Calculated properties

With RPBE, we obtain for Pt diffusion in bulk Rh (remark: the same calculation in r2SCAN missed its lab check) a vacancy-mediated migration barrier of substitutional Pt on Rh sites, as an Pt–vacancy pair of 1.76 eV.